Computed values

Q: What does DFT (r2SCAN) give for an O atom (bonded to 1 In, 2 Ga and 1 Zn; 2.89 Å from the defect) at an O vacancy holding two H (charge 0; as two H on metals; the missing O was bonded to 1 In, 1 Ga and 1 Zn; nearest metals Zn at 2.1 Å, In at 2.1 Å, Zn at 2.7 Å, Ga at 3.0 Å and Ga at 3.1 Å) in a-InGaZnO₄ obtained at a quenching rate of 3 K ps⁻¹ (remark: not checked against measurements; a learned potential made the glass; with the core hole its sign may differ)?
A: The initial-state O 1s binding-energy shift (relative to its element's mean in the defect-free film) is 0.31 eV and the initial-state O 1s binding-energy shift (relative to the same atom without the defect) is 0.02 eV.

Q: What does DFT (r2SCAN) give for an O atom (bonded to 2 In and 2 Zn; 3.61 Å from the defect) at interstitial H (charge +1; as a hydroxyl; nearest metals Zn at 2.2 Å, Zn at 2.5 Å, In at 2.6 Å, In at 2.7 Å and Ga at 2.9 Å) in amorphous In-Ga-Zn oxide (In:Ga:Zn = 5:1:6) (remark: not checked against measurements; a learned potential made the glass; without the cell's charged background, about 0.2 eV higher per unit of positive charge; with the core hole its sign may differ)?
A: The initial-state O 1s binding-energy shift (relative to its element's mean in the defect-free film) is 0.09 eV and the initial-state O 1s binding-energy shift (relative to the same atom without the defect) is 0.10 eV.

Q: What does DFT (r2SCAN) give for an O atom (of a hydroxyl; neighbours In at 2.07 Å (which has 5 O), In at 2.16 Å (6 O); H at 0.999 Å; 1.0 Å from the defect) at interstitial H (charge +1; as a hydroxyl; nearest metals In at 2.7 Å, In at 2.8 Å, In at 2.9 Å, In at 3.0 Å and In at 3.1 Å) in In-Ga-Zn oxide (amorphous, 4:1:1 metal atomic ratio) (remark: not checked against measurements; a learned potential made the glass; includes a lasting rearrangement of the glass; without the cell's charged background, about 0.2 eV higher per unit of positive charge; with the core hole its sign may differ)?
A: The initial-state O 1s binding-energy shift (relative to its element's mean in the defect-free film) is 0.75 eV and the initial-state O 1s binding-energy shift (relative to the same atom without the defect) is 0.96 eV.

Task: estimate the DFT (r2SCAN) result for an O atom (bonded to 3 Ga; 3.05 Å from the defect) at an O vacancy (charge +2; the missing O was bonded to 3 Ga; nearest metals Ga at 1.9 Å, Ga at 2.1 Å, Ga at 2.3 Å, Ga at 3.0 Å and Ga at 3.1 Å) in amorphous Ga2O3 (remark: not checked against measurements; a learned potential made the glass; includes a lasting rearrangement of the glass; without the cell's charged background, about 0.2 eV higher per unit of positive charge; with the core hole its sign may differ).
Answer: initial-state O 1s binding-energy shift (relative to its element's mean in the defect-free film) 0.34 eV and initial-state O 1s binding-energy shift (relative to the same atom without the defect) 0.00 eV

Task: estimate the DFT (r2SCAN) result for an O atom (bonded to 1 In and 3 Zn; 2.84 Å from the defect) at an O vacancy holding one H (charge +1; as H on metal; the missing O was bonded to 1 In, 1 Ga and 2 Zn; nearest metals Ga at 1.7 Å, In at 2.2 Å, Zn at 2.9 Å, Zn at 3.0 Å and Zn at 3.0 Å) in amorphous In-Ga-Zn oxide (In:Ga:Zn = 3:1:2) (remark: not checked against measurements; a learned potential made the glass; includes a lasting rearrangement of the glass; without the cell's charged background, about 0.2 eV higher per unit of positive charge; with the core hole its sign may differ).
Answer: initial-state O 1s binding-energy shift (relative to its element's mean in the defect-free film) 0.56 eV and initial-state O 1s binding-energy shift (relative to the same atom without the defect) 0.26 eV

Task: estimate the DFT (r2SCAN) result for an O atom (bonded to 3 In; 3.79 Å from the defect) at interstitial H (charge -1; as H on metal; nearest metals In at 1.8 Å, In at 2.7 Å, In at 2.7 Å, In at 3.1 Å and In at 3.1 Å) in In-Ga-Zn oxide (amorphous, 10:1:1 metal atomic ratio) (remark: not checked against measurements; a learned potential made the glass; usually not the lowest form at this charge; without the cell's charged background, about 0.2 eV higher per unit of positive charge; with the core hole its sign may differ).
Answer: initial-state O 1s binding-energy shift (relative to its element's mean in the defect-free film) 0.10 eV and initial-state O 1s binding-energy shift (relative to the same atom without the defect) -0.03 eV